DFT results

Crystal; Space group; Case; Functional; Result
CuAu-ordered GaP0.5As0.5; -; -3% biaxial strain in the (001) plane; GFN1-xTB (tight binding); "strain energy E_s 13.93 meV atom⁻¹; ⟨σ_∥⟩ (tension positive) -3.291 GPa"
orthorhombic ordered W0.5Mo0.5O3; Amm2, #38; +2% biaxial strain in the (001) plane, other dimensions held; PBEsol; "strain energy E_s 12.43 meV atom⁻¹; ⟨σ_∥⟩ (tension positive) 6.840 GPa"
GaBNP; P-6m2; +2.4% uniaxial strain along [11-20], other dimensions held; PBE+D3(BJ); "strain energy E_s 10.67 meV atom⁻¹; stress along the uniaxial loading direction (positive for tension) 9.491 GPa"
orthorhombic Ca2SnO4 (calcium orthostannate); Pbam, #55; +3.6% shear strain between [100] and [010]; PBE; "strain energy E_s 3.693 meV atom⁻¹; stress in shear 2.407 GPa"
rhombohedral ordered Ge0.6Si0.4; R3m, #160; -0.8% biaxial strain in the (0001) plane; PET-OMAD-S (machine-learned potential); "strain energy E_s 1.424 meV atom⁻¹; ⟨σ_∥⟩ (tension positive) -1.348 GPa"
hexagonal sodium antimonide; -; +2.4% biaxial strain in the (11-20) plane, other dimensions held; SevenNet-l3i5 (machine-learned potential); "strain energy E_s 4.536 meV atom⁻¹; ⟨σ_∥⟩ (tension positive) 0.955 GPa"
HfZrSe10; -; sheet, +0.5% biaxial strain in its plane; PBEsol; "strain energy E_s 0.470 meV atom⁻¹; avg. in-plane σ_2D (tension > 0) 0.429 N/m"
2H-molybdenum ditelluride; P6_3/mmc, #194; +2% biaxial strain in the (0001) plane; rev-vdW-DF2; "strain energy E_s 8.881 meV atom⁻¹; ⟨σ_∥⟩ (tension positive) 2.807 GPa"